According to PBE0-D3(BJ), the gas-phase reaction WCp(CO)2(NO) → W(CO)2(NO) + Cp has a shortest W-C distance to the leaving ligand in the reactant of 2.350 Å, a longest W-C distance to the leaving ligand in the reactant of 2.364 Å, a total Wiberg-Mayer bond order to the leaving ligand of 1.14, a Bader charge on the leaving ligand in the reactant of -0.40 e and an electronic dissociation energy to unrelaxed fragments of 607 kJ/mol.